First-principles data

1. body-centered cubic Ta(110)/zircon-type HfSiO$_4$(110) stack: r²SCAN+rVV10 (remark: this method failed a lab check: work of separation) ideal work of separation (W$_{sep}$) 1.99 J m-2
2. hexagonal La(0001)/CaF2-type NiSi$_2$(111) stack: r²SCAN+rVV10 ideal work of separation (W$_{sep}$) 3.40 J m-2, minimum atom–atom distance between film and substrate 2.98 Å, Φ(film) − Φ(substrate) -1.28 eV
3. Tl(0001) on Mo2C(111) (ζ-Fe2N structure): r²SCAN+rVV10 separation work 1.96 J m-2, work of adhesion (capped at twice the metal surface energy) 0.94 J m-2, contact angle (CA) 0 deg, interface distance d$_{int}$ 1.66 Å
4. rhombohedral MgTiO$_3$(10$\bar{1}$4)/polar orthorhombic ZrO$_2$(110) stack: r²SCAN+rVV10 ideal work of separation (W$_{sep}$) 1.99 J m-2, minimum atom–atom distance between film and substrate 1.86 Å, interface dipole 0.77 eV